Ba4AsSBr2 (P2/m) by r2SCAN meta-GGA → r2SCAN square-wire resistivity ρ (w = 8 nm, T = 300 K, any SOC correction included) 80.5 uOhm cm, Drude momentum relaxation time of electrons at 300 K in r2SCAN, with any spin-orbit coupling correction included 16.9 fs, Ziman resistivity ρe-ph at T = 77 K (r²SCAN plus SOC correction, if any) 7.61 uOhm cm, Drude plasma frequency calculated with r2SCAN 2.77 eV, phonon-limited TCR at 300 K (r2SCAN, including any SOC correction) 0.346 % per K, resistivity anisotropy ρ_max/ρ_min (r2SCAN, with any spin-orbit correction) 1.04